When N(CH3)2* on TiSi2(131) (C54 phase, Si/Ti termination, cell with a < b < c) is calculated with rev-vdW-DF2, the Bader net charge Q_ads is -0.44 e, the Δφ on adsorption at 1.11 nm² per adsorbate is -0.20 eV and the highest harmonic wavenumber of the adsorbate is 3010 cm-1.

When atomic Cl adsorbed on Pt(111), with a quarter layer of O in fcc hollows (2×2) (coverage 0.94 per nm²) is calculated with r2SCAN+rVV10 (remark: the program warned about an electronic state), the sum of the net atomic Bader charges over the adsorbate is -0.36 e, the Δφ upon adsorption is 0.32 eV and the absolute Hirshfeld spin moment of the adsorbate is 0.00 μ_B.

When HCl adsorbed on Rh(111) precovered with 6.0 N per nm² (1.01 nm² cell) is calculated with rev-vdW-DF2 (remark: the layer has a lower arrangement that the search missed), the Bader net charge Q_ads is 0.09 e, the work function shift upon adsorption is -0.36 eV and the highest harmonic wavenumber of the adsorbate is 2411 cm-1.

We ran r2SCAN+rVV10 on SiMe3(NEt2) adsorbed on α-cristobalite SiO2(101) with 4.9 single silanols per nm² (0.61 intact molecules per nm²) and found that its sum of the net atomic Bader charges over the adsorbate is 0.11 e and its vacuum level shift upon adsorption is -0.47 eV.

We ran r2SCAN+rVV10 on AlCl3 adsorbed on the clean NiSi(010) surface, indexed in the Pnma setting with b shortest (0.89 intact molecules per nm²) (remark: the thin slab distorts; the surface is metastable, as it has a lower form) and found that its sum of the net atomic Bader charges over the adsorbate is -0.11 e and its Δφ upon adsorption is 0.48 eV.

We ran rev-vdW-DF2 on Si-terminated IrSi(011) slab (axes b < a < c) carrying adsorbed CH2N and found that its Bader net charge Q_ads is -0.74 e, its Δφ on adsorption at 1.57 nm² per adsorbate is -0.12 eV and its highest harmonic wavenumber of the adsorbate is 2959 cm-1.

We ran r2SCAN+rVV10 on AlCl3 adsorbed on bare zinc-blende ZnS(110) (coverage 0.82 per nm², intact) and found that its sum of the net atomic Bader charges over the adsorbate is 0.07 e and its vacuum level shift upon adsorption is 0.41 eV.

When BuPO3H2 adsorbed on hydroxylated monoclinic HfO2(-111), with 2.3 terminal OH and 2.3 bridging OH per nm² (0.76 intact molecules per nm²) is calculated with r2SCAN+rVV10 (remark: at best metastable, as a reacted form is lower in r2SCAN+rVV10), the sum of the net atomic Bader charges over the adsorbate is -0.03 e and the vacuum level shift upon adsorption is -0.23 eV.

We ran r2SCAN+rVV10 on HfCl4 on GaAs(100)(2×2) terminated by As dimers carrying one H per dimer (0.78 intact molecules per nm²) and found that its sum of the net atomic Bader charges over the adsorbate is -0.15 e and its vacuum level shift upon adsorption is 0.64 eV.

We ran r2SCAN+rVV10 on atomic H adsorbed on W(110), with half a layer of O in threefold hollows (2×1) (coverage of 0.88 nm⁻²) and found that its sum of the net atomic Bader charges over the adsorbate is -0.43 e, its Δφ upon adsorption is 0.03 eV and its absolute Hirshfeld spin moment of the adsorbate is 0.00 μ_B.

We ran rev-vdW-DF2 on atomic Al adsorbed on Cu(111) and found that its Bader net charge Q_ads is 0.80 e, its Δφ on adsorption at 0.9 nm² per adsorbate is -0.36 eV and its highest harmonic wavenumber of the adsorbate is 240 cm-1.

We ran r2SCAN+rVV10 on NH3/TaC(100), clean surface (0.78 intact molecules per nm²) and found that its sum of the net atomic Bader charges over the adsorbate is 0.06 e and its Δφ upon adsorption is -0.60 eV.